Computed values

## amorphous SiO<sub>2</sub> with 4.1 OH/nm², tricarbonyl(2,3-dimethylbutadiene)ruthenium adsorbed on a full inhibitor layer of trimethoxy(propyl)silane (bound by Si(nPr)(OMe)3 + H* → SiC5H13O2* + CH4O; 2.8 per nm²), less one molecule per cell,, surface cell area 1.45 nm², p = 10 Pa
transition-state theory on r2SCAN+rVV10 results
remark: not checked against measurements; one patch of a glass that a learned potential made; the slab has a lower form; with estimated vibrations
log₁₀ of the equilibrium fractional surface coverage of the undissociated molecule at 250 °C, reactions excluded: -6.7